DFT results

Formula	Case	Functional	Remark	QCC C_Q for Zn-67 [MHz]	EFG tensor asymmetry
amorphous-phase InGaZnO₄	Zn atom (bonded to 5 O; 3.05 Å from the defect) at interstitial H (charge -1; as H on metal; nearest metals Zn at 1.7 Å, In at 1.8 Å, Ga at 2.9 Å, Zn at 3.0 Å and In at 3.2 Å)	r2SCAN	such values missed their lab check; a learned potential made the glass; usually not the lowest form at this charge; includes a lasting rearrangement of the glass	15.3	0.38